Task: estimate the HSE06 + spin-orbit coupling result for electron transport in AlO$_{6}$PtTa (space group P4$_{2}$nm, tetragonal).
Answer: S (300 K, doping 1e+18 cm⁻³) -430 uV/K, S (300 K, doping 1e+19 cm⁻³) -238 uV/K, S (300 K, doping 1e+20 cm⁻³) -87 uV/K and S (300 K, doping 1e+21 cm⁻³) -77 uV/K

Q: What does r2SCAN + spin-orbit coupling give for electron transport in hexagonal germanium selenide (remark: The undoped crystal's own electrons and holes change the coefficient by 10 μV/K or more up to 10¹⁹ per cm³ at 300 K, up to 10²⁰ at 600 K and up to 10²⁰ at 900 K, and the second set's often at heavier doping and lower temperature too. Those values hang on the gap, and on giving electrons and holes the same relaxation time. r2SCAN usually makes a gap too narrow. HSE06 gives these bands a gap of 0.21 eV)?
A: The S (300 K, doping 1e+18 cm⁻³) is -158 uV/K, the S (300 K, doping 1e+19 cm⁻³) is -262 uV/K, the S (300 K, doping 1e+20 cm⁻³) is -142 uV/K and the S (300 K, doping 1e+21 cm⁻³) is -47 uV/K.

Task: estimate the r2SCAN + spin-orbit coupling result for electron transport in C$_{2}$MgNa$_{2}$O$_{6}$ (space group R-3, rhombohedral).
Answer: S (300 K, doping 1e+18 cm⁻³) -523 uV/K, S (300 K, doping 1e+19 cm⁻³) -326 uV/K, S (300 K, doping 1e+20 cm⁻³) -146 uV/K and S (300 K, doping 1e+21 cm⁻³) -41 uV/K

Q: What does r2SCAN + spin-orbit coupling give for holes in Ca3La4O9 (space group R3)?
A: The S (300 K, doping 1e+18 cm⁻³) is 695 uV/K, the S (300 K, doping 1e+19 cm⁻³) is 497 uV/K, the S (300 K, doping 1e+20 cm⁻³) is 302 uV/K and the S (300 K, doping 1e+21 cm⁻³) is 124 uV/K.